{"compound": "FePt", "system": "(110) film, about 11 Å thick ({100} on the underlying cubic axes), with Si for the outermost Fe", "method": "PBE", "work function Φ [eV]": 4.9}
{"compound": "IrCoNiSi6", "space_group": "P3m1", "system": "(11-20) surface, 7.7 Å film", "method": "PBEsol", "work function Φ [eV]": 4.9}
{"compound": "PdNiSi2", "space_group": "Pmn21", "system": "(100)-oriented surface, 10.2 Å film", "method": "PBEsol", "work function Φ [eV]": 4.8}
{"compound": "CoFe", "space_group": "Cmmm", "system": "(010)-oriented surface, 4.0 Å film", "method": "PBE", "work function Φ [eV]": 4.8}
{"compound": "HfSTe", "system": "substitutional vanadium impurity at the hafnium site in a sheet, under +2% of biaxial strain in its plane, 8.33% V", "method": "PBE", "work function Φ [eV]": 5.1}
{"compound": "C54-TiSi2", "system": "(010)-oriented surface, 10.2 Å film", "expt.": "TiSi2 (Fddd): work function 4.1 eV", "method": "PBEsol", "work function Φ [eV]": 4.8}
{"compound": "α-Ta2C", "system": "(11-20)-oriented surface, 7.7 Å film", "method": "PBE", "work function Φ [eV]": 3.6}
{"compound": "Fe2O3", "space_group": "R-3c", "system": "(10-11)-oriented surface, 5.8 Å film", "expt.": "Fe2O3 (γ, spinel type, Fd-3m): work function 3.9 eV", "method": "PBEsol", "work function Φ [eV]": 5.2}
{"compound": "HfTi2", "space_group": "C2/m", "system": "(100)-oriented surface, 7.3 Å film", "method": "BLYP", "work function Φ [eV]": 3.5}
{"compound": "Pt2GeSi", "space_group": "Pmn21", "system": "(100)-oriented surface, 3.6 Å film", "method": "r2SCAN", "work function Φ [eV]": 5.0}
{"compound": "Hg2P3Cl", "space_group": "C2/c", "system": "(001)-oriented surface, 15.0 Å film", "method": "PBE+D3", "work function Φ [eV]": 5.3}
{"compound": "PtNiAl2", "space_group": "Pmn21", "system": "(100)-oriented surface, 4.1 Å film", "method": "PBE", "work function Φ [eV]": 4.7}